Calculated properties

crystal, space group, case, method, volume [Å³/atom]
GaAl2PAs2, P3m1, -, GFN1-xTB (tight binding), 22
NbVO5, Cm, -, MACE-MPA-0 (machine-learned potential), 14
KLaZrNbO6, F-43m, at 2.5 GPa, GGA-PBEsol, 13
HfSi5N8, I-4, -, GGA-PBEsol, 10